Computed values

1. GaP (gallium phosphide), Pt_Ga center, charge -2, spin 1/2, about Cs symmetry, nucleus: P with 4 Ga at 2.35 to 2.38 Å, 5.88 Å from the atom with the most spin: r2SCAN on HSE06 geometries (remark: the isotropic part lacks core polarization) isotropic component of the phosphorus-31 hyperfine tensor 41.9 MHz, ³¹P dipolar HFC A_dip (A∥ = A_iso + 2A_dip) 4.39 MHz
2. InP (indium phosphide), Si_In-P_In associate, charge +2, spin 1/2, about Cs symmetry, nucleus: P with 1 Si at 2.29 Å and 3 In at 2.62 Å, 3.78 Å from the atom with the most spin: DD-PBE0 on HSE06 geometries (remark: the isotropic part lacks core polarization) isotropic component of the phosphorus-31 hyperfine tensor 63.8 MHz, ³¹P dipolar HFC A_dip (A∥ = A_iso + 2A_dip) 9.76 MHz